Relaxed structures from a DFT study of As on Al's site near the interface of Al2O3 on cation-terminated In0.5Ga0.5As(001)

They can include metastable forms and reference structures, such as a clean host or a free molecule. Learned potentials proposed many of the starting structures, and made any amorphous part.

A periodic cell (Al115As97Ga56H4In56O196), relaxed in HSE06:
524
Lattice="11.849 11.7451 0 -11.849 11.7451 0 0.4268 0.5867 31.418" pbc="T T T"
In -5.331 5.637 0.034
In -5.333 17.392 0.008
Ga -2.764 3.127 0.082
O -3.98 10.576 0.135
O 7.866 10.57 0.118
In -11.336 11.846 0.084
In 0.515 11.84 0.078
Ga -2.762 14.876 0.066
Ga 2.676 3.32 0.244
Ga 2.678 15.057 0.236
In -0.42 6.602 0.278
In -0.436 18.362 0.262
In -5.704 11.794 0.467
In 6.145 11.791 0.454
Ga 2.944 9.156 0.838
Ga -2.878 9.262 0.844
Ga 8.97 9.264 0.836
Ga -8.919 9.16 0.853
As 4.403 4.755 1.517
As 4.399 16.492 1.525
As -1.587 16.457 1.645
As -1.589 4.709 1.658
As 7.652 13.542 1.658
As -4.193 13.551 1.653
As -4.31 7.457 1.764
As 1.56 7.47 1.823
As -10.147 13.417 1.835
As 1.703 13.413 1.829
As -4.31 19.201 1.752
As 1.548 19.211 1.822
As -1.292 10.771 1.873
As 10.554 10.77 1.872
As -7.412 10.627 2.019
As 4.442 10.625 2.011
In 0.057 3.221 3.115
In -5.907 15.018 3.068
In 0.058 14.968 3.104
In 5.94 15.013 3.076
Ga 3.116 6.089 3.195
Ga -2.813 12.11 3.223
Ga 9.034 12.105 3.227
Ga -2.944 17.818 3.248
Ga 3.111 17.833 3.197
Ga -2.944 6.074 3.259
In -5.835 8.965 3.288
In 6.017 8.963 3.282
In 0.098 9.117 3.306
In 0.093 20.862 3.307
Ga -8.826 12.097 3.409
Ga 3.024 12.093 3.404
As 1.698 4.634 4.632
As -4.203 10.543 4.63
As 7.647 10.537 4.63
As 1.693 16.378 4.63
As -1.524 1.844 4.712
As -4.316 4.627 4.698
As -7.502 7.604 4.737
As -1.531 7.585 4.68
As 4.354 7.603 4.733
As -7.37 13.562 4.717
As -1.524 13.596 4.707
As 4.477 13.555 4.721
As -4.316 16.374 4.691
As -1.537 19.329 4.676
As -10.158 10.547 4.793
As 1.695 10.546 4.794
In 0.114 6.133 6.113
Ga -2.876 9.085 6.144
Ga 8.973 9.081 6.146
In -5.8 12.005 6.127
In 6.051 11.999 6.127
In 0.108 17.879 6.11
In 0.053 0.318 6.159
Ga -2.91 3.231 6.195
Ga 3.052 3.228 6.169
In -5.858 6.145 6.165
In 5.995 6.143 6.164
Ga -8.812 9.091 6.24
Ga 3.045 9.087 6.237
In 0.053 12.067 6.151
Ga -2.911 14.981 6.191
Ga 3.048 14.972 6.166
As 1.678 1.76 7.632
As -1.505 4.701 7.619
As 4.404 4.692 7.644
As -4.259 7.635 7.621
As 1.663 7.602 7.646
As 7.591 7.631 7.621
As -7.418 10.583 7.638
As -1.527 10.57 7.612
As 4.439 10.573 7.639
As 10.323 10.563 7.617
As -4.25 13.482 7.645
As 1.673 13.506 7.629
As 7.6 13.474 7.647
As 4.395 16.438 7.642
As -1.512 16.453 7.618
As 1.651 19.351 7.646
In 0.075 3.221 9.103
Ga 3.044 6.15 9.107
Ga -2.868 6.173 9.08
In -5.848 9.104 9.107
In 0.059 9.097 9.078
In 6.006 9.092 9.113
Ga -8.808 12.038 9.106
Ga -2.881 12.021 9.108
Ga 3.044 12.035 9.09
Ga 8.972 12.015 9.112
In -5.842 14.969 9.103
In 0.065 14.969 9.095
In 6.001 14.967 9.092
Ga -2.872 17.921 9.089
Ga 3.032 17.898 9.102
In 0.049 20.835 9.096
As -4.239 4.707 10.545
As 1.651 10.568 10.543
As 1.66 4.711 10.568
As -1.506 7.622 10.57
As 4.42 7.598 10.574
As 7.607 10.548 10.582
As -10.209 10.568 10.555
As -4.253 10.562 10.58
As -7.44 13.513 10.573
As -1.514 13.491 10.577
As 4.4 13.511 10.561
As 10.344 13.483 10.58
As -4.237 16.457 10.56
As 1.64 16.464 10.562
As -1.523 19.367 10.594
As 4.406 19.358 10.56
Ga -2.864 3.249 12.012
Ga 3.031 3.248 12.012
In -5.811 6.183 12.038
Ga -2.894 9.07 12.023
Ga 2.999 9.062 11.972
In -5.812 12.079 12.043
In 6.041 12.076 12.012
Ga -2.869 14.993 12.027
Ga 3.014 14.995 11.989
Ga 2.99 20.807 11.982
In 0.095 6.177 12.071
In 6.049 6.175 12.077
Ga 8.95 9.072 12.067
In 0.075 12.021 12.059
In 11.913 12.01 12.088
In 0.075 17.914 12.09
As 4.398 10.536 13.349
As -7.467 10.534 13.363
As 4.393 16.456 13.446
As 1.654 1.822 13.48
As -1.493 4.685 13.522
As 4.427 4.687 13.494
As -1.548 10.523 13.492
As 10.286 10.527 13.545
As -4.236 13.589 13.518
As 1.631 13.59 13.478
As 7.618 13.568 13.489
As -4.202 7.606 13.553
As 1.674 7.66 13.558
As -1.502 16.414 13.554
As -4.22 19.364 13.607
As 1.642 19.412 13.562
Ga 3.04 12.02 14.725
Ga -8.795 12.022 14.783
In -5.857 9.162 14.863
In 5.956 9.179 14.917
Ga -2.867 12.065 14.914
In 5.982 15.032 14.931
Ga 3.038 17.883 14.937
Ga 3.082 6.151 14.957
In -0.065 9.007 15.028
Ga 8.947 12.073 14.964
In -5.882 14.993 15.043
In 0.087 3.256 15.051
Ga -2.833 6.101 15.051
In 0.069 14.99 15.108
Ga -2.845 17.828 15.083
In -0.056 20.766 15.09
As -10.278 10.73 16.25
As 1.555 10.731 16.183
As 4.453 13.351 16.238
As -4.403 10.771 16.311
As -7.323 13.225 16.332
As 4.519 19.321 16.341
As 4.488 7.636 16.439
As 7.405 10.772 16.384
As 1.794 4.688 16.454
As -1.488 13.371 16.514
As 10.375 13.427 16.464
As 7.631 16.332 16.506
As 1.736 16.488 16.512
As -4.234 16.373 16.586
As -1.462 7.453 16.665
As -1.505 19.2 16.681
Ga 2.807 9.09 17.429
Ga 2.924 20.809 17.358
Ga -3.099 9.114 17.499
Ga 8.94 9.305 17.581
Ga -8.785 14.621 17.637
Ga 3.039 14.699 17.642
In -5.453 6.463 17.805
In 6.461 6.621 17.868
In 0.288 0.49 18.026
In 0.411 12.23 18.03
Ga -2.991 14.606 18.031
Ga 8.915 14.671 17.985
In 6.094 12.449 18.097
In 0.504 6.137 18.238
O 1.485 7.972 18.154
O 1.601 19.73 18.161
In -5.744 12.148 18.291
In 0.443 17.983 18.311
O -4.465 8.159 18.408
O 9.836 10.589 18.456
O 1.589 2.139 18.552
O 7.452 8.383 18.606
O 1.652 13.833 18.608
O -4.001 13.263 18.944
O 7.866 13.358 18.894
O -7.511 15.07 18.943
H -2.181 3.834 18.999
O 4.38 14.962 18.961
O -8.872 9.972 19.065
O 2.59 10.095 19.076
O -3.094 10.17 19.114
H -2.216 15.485 19.054
O 3.365 6.013 19.51
O 3.457 17.68 19.501
Al 1.26 8.912 19.609
O 4.574 12.222 19.637
O -7.476 12.455 19.602
Al 1.555 20.724 19.594
O 0.714 4.64 19.742
O -6.047 10.291 19.704
O 0.77 16.344 19.745
Al 4.578 4.835 19.77
Al -4.592 9.295 19.778
O -0.415 9.333 19.839
Al 4.651 16.492 19.793
O 6.128 17.51 19.785
O -5.79 17.601 19.783
O 5.181 9.409 19.902
O -0.203 11.763 19.948
Al 1.17 2.967 20.048
As 6.92 9.464 19.964
O -0.05 21.132 20.005
O 0.021 23.578 20.026
Al -1.673 10.653 20.137
Al 10.465 10.653 20.064
Al 1.188 14.683 20.086
Al 3.898 10.638 20.155
Al -7.735 10.798 20.159
O -0.062 18.654 20.417
O -0.016 7.003 20.479
Al 4.444 13.9 20.589
Al -7.457 13.995 20.583
Al 8.078 13.215 20.719
O -0.346 2.535 20.838
Al -3.822 13.227 20.767
O -0.352 14.245 20.836
O 2.283 8.333 20.939
O 6.322 13.923 20.894
O -5.557 13.955 20.922
Al 3.097 6.815 20.987
Al 3.171 18.478 20.977
O 2.375 19.999 20.961
O 2.62 2.946 21.072
O -2.264 12.242 21.122
O 9.649 12.229 21.072
O 2.654 14.619 21.088
O -2.24 21.177 21.129
Al 0.466 5.529 21.228
O -4.637 8.184 21.199
O 7.147 8.17 21.247
Al 0.488 17.23 21.223
Al -5.602 6.668 21.348
Al -0.865 8.347 21.346
Al -0.742 20.07 21.305
Al 6.149 6.665 21.378
O -2.288 9.555 21.424
O 4.805 15.715 21.388
O -7.074 15.782 21.369
O -3.259 14.844 21.517
O 8.612 14.831 21.495
Al -0.409 12.582 21.629
Al 11.509 12.618 21.638
O -8.621 10.603 21.786
O 3.127 10.626 21.811
O -4.482 11.937 21.943
O 7.416 11.943 21.917
Al -5.114 15.427 21.928
Al 6.763 15.408 21.908
Al -1.514 3.288 21.957
O 2.123 5.656 21.977
O 4.528 6.892 22.006
Al -1.528 15.03 21.953
O 2.16 17.362 21.964
O 4.606 18.617 21.982
O -0.87 4.924 22.232
O -7.524 12.928 22.179
O 4.355 12.89 22.171
O -0.858 16.653 22.23
Al 3.087 4.095 22.423
O -10.542 12.693 22.427
O 1.26 12.673 22.396
Al 3.113 15.791 22.431
O -4.907 17.177 22.363
O 6.981 17.158 22.36
Al -3.261 20.287 22.409
O -1.953 7.391 22.47
Al -3.357 8.549 22.511
O 0.33 9.048 22.52
Al 2.14 9.237 22.473
O -1.87 19.15 22.451
Al 2.218 20.955 22.458
Al -5.846 12.835 22.626
Al 6.043 12.815 22.61
O 0.406 20.704 22.581
Al -2.848 11.481 22.81
Al 9.06 11.52 22.755
Al -8.945 12.074 22.846
Al 2.884 12.111 22.821
O 10.939 11.389 22.948
O -0.966 11.433 23.018
O -0.796 2.318 23.264
O -0.822 14.071 23.267
O -5.307 14.435 23.376
O 6.58 14.416 23.351
Al -1.544 6.038 23.495
Al -1.532 17.787 23.489
O 1.647 3.753 23.619
O 2.891 8.093 23.624
O 8.661 9.947 23.553
O 1.64 15.478 23.601
O 2.957 19.833 23.634
O 4.18 4.747 23.702
O -3.282 9.955 23.682
O 4.193 16.477 23.692
Al 1.101 2.068 23.815
Al 3.837 6.561 23.807
Al -0.032 10.219 23.819
Al 1.047 13.807 23.789
Al 3.854 18.283 23.791
O -4.164 19.442 23.783
Al 0.022 21.944 23.793
O -4.226 7.678 23.851
O 8.919 12.883 23.949
Al -4.541 5.972 24.047
O -2.978 12.891 23.964
Al -4.555 17.759 24.042
O 1.861 22.073 24.043
O 1.789 10.313 24.076
O -2.87 16.938 24.236
O -2.864 5.177 24.253
O -0.072 6.367 24.445
O -5.653 12.201 24.399
O 6.243 12.189 24.371
O -9.002 13.011 24.387
O 2.829 13.026 24.357
O -0.053 18.092 24.436
Al -4.482 13.508 24.604
Al 7.409 13.498 24.579
Al 1.216 5.12 24.724
O 5.341 6.843 24.686
Al 1.221 16.84 24.718
O 5.315 18.529 24.741
Al -1.52 13.43 24.92
Al 10.356 13.448 24.928
Al 8.251 8.954 25.023
Al -3.644 8.934 25.11
Al 2.422 8.968 25.087
Al 2.457 20.716 25.081
O 2.659 5.958 25.244
O -0.806 9.555 25.247
O 0.262 13.2 25.238
Al -6.774 16.356 25.228
Al 5.065 16.408 25.247
O -5.023 16.539 25.235
O 6.828 16.517 25.249
O 2.669 17.668 25.241
O -0.772 21.316 25.227
O 0.283 1.473 25.251
O -5.463 9.542 25.41
O 6.417 9.559 25.355
O -2.315 19.319 25.517
O -2.348 7.565 25.562
Al -3.284 4.145 25.727
Al -0.421 7.771 25.713
Al -3.287 15.897 25.706
Al -0.396 19.516 25.684
O -1.572 3.377 25.807
O -1.585 15.111 25.797
Al -6.415 8.145 25.891
Al 5.444 8.18 25.856
Al -5.727 11.223 25.883
Al 6.136 11.23 25.861
Al -8.111 13.196 25.904
Al 3.728 13.215 25.88
O -3.98 14.272 26.049
O 7.892 14.253 26.033
O -7.181 14.758 25.977
O 4.643 14.785 25.97
O 1.275 8.314 26.217
O 3.766 8.757 26.188
O 1.292 20.061 26.195
O 3.77 20.494 26.212
O 1.071 4.319 26.309
O -2.072 12.253 26.302
O 9.798 12.261 26.298
O 1.063 16.048 26.304
O 4.631 11.826 26.532
O 8.642 9.713 26.632
O -7.228 11.805 26.575
O -3.227 9.703 26.698
Al -1.537 10.511 26.703
Al 10.337 10.517 26.678
Al 0.772 12.796 26.837
Al 0.784 1.06 26.85
O 4.56 5.361 26.871
O 4.551 17.112 26.909
Al 2.654 5.117 27.009
Al 2.644 16.85 27.01
O -0.675 18.326 27.041
Al -2.437 18.413 27.025
Al -0.383 3.675 27.102
O -0.686 6.571 27.062
Al -2.45 6.658 27.066
O -5.253 7.471 27.093
O 6.597 7.487 27.055
O 0.275 11.18 27.062
O -9.413 13.239 27.14
O 2.427 13.228 27.118
Al -0.397 15.411 27.094
O 0.296 22.931 27.058
O -4.861 12.063 27.228
O 6.998 12.057 27.217
O -3.113 16.817 27.24
O -3.124 5.061 27.262
Al -3.36 13.056 27.389
Al 8.498 13.051 27.384
Al 2.639 8.098 27.58
Al 2.639 19.842 27.587
Al -6.969 15.422 27.735
Al 4.869 15.421 27.737
O -0.257 2.076 27.885
O -0.261 13.814 27.878
O 1.955 6.46 27.977
Al -4.189 8.845 28.04
Al 7.664 8.863 27.98
O 1.948 18.203 27.97
Al 5.622 6.35 28.098
Al 5.612 18.087 28.136
O 3.134 3.827 28.204
O -0.993 9.458 28.211
O 3.119 15.557 28.205
O -0.992 21.216 28.195
Al 5.449 12.126 28.346
Al 0.297 6.215 28.45
O 4.199 7.567 28.386
O 6.085 9.717 28.4
Al -6.402 12.134 28.368
Al 0.289 17.958 28.438
O -2.957 19.238 28.425
O 4.191 19.312 28.414
O -2.959 7.474 28.477
O -5.753 9.706 28.457
O -6.908 13.86 28.486
O 4.935 13.85 28.47
O -3.103 14.449 28.524
O 8.734 14.441 28.526
O -5.577 16.39 28.467
O 6.261 16.379 28.49
Al 0.409 10.403 28.604
Al 0.411 22.155 28.603
O -0.062 4.504 28.693
O 2.005 9.529 28.671
Al -3.838 16.002 28.709
Al 7.998 15.991 28.729
O -0.069 16.247 28.683
O 2.004 21.277 28.676
Al -8.736 13.716 28.77
Al 3.106 13.701 28.75
O -2.579 12.097 28.861
O 9.277 12.098 28.857
O 3.746 11.907 29.13
O -8.103 11.918 29.162
Al -1.194 13.11 29.249
Al 10.657 13.114 29.252
Al -6.628 8.567 29.432
Al 5.232 8.575 29.397
Al -1.839 20.237 29.429
Al -1.828 8.483 29.459
O -3.367 9.528 29.505
O 8.467 9.535 29.46
O 6.21 7.125 29.73
O -0.368 7.2 29.682
Al 3.065 10.477 29.746
O -0.035 11.746 29.727
O -0.382 18.947 29.665
O -0.03 23.498 29.727
O -5.652 7.115 29.762
Al -8.789 10.482 29.758
Al -3.754 11.177 29.788
Al 8.094 11.18 29.772
O -5.311 12.04 29.845
O 6.534 12.033 29.832
O 1.742 2.138 29.924
O 1.743 13.869 29.914
Al 0.657 3.539 30.029
Al 0.661 15.277 30.014
O -3.53 16.517 30.433
O -3.535 4.761 30.45
O -0.944 2.676 30.56
O -7.645 9.383 30.584
O 4.219 9.382 30.563
O -0.942 14.419 30.553
H -7.706 14.999 30.69
H 4.153 14.996 30.689
O 1.502 4.648 31.08
O 1.506 16.382 31.068
O -1.397 8.785 31.189
O -9.68 10.774 31.243
O 2.181 10.774 31.233
O -1.412 20.54 31.162
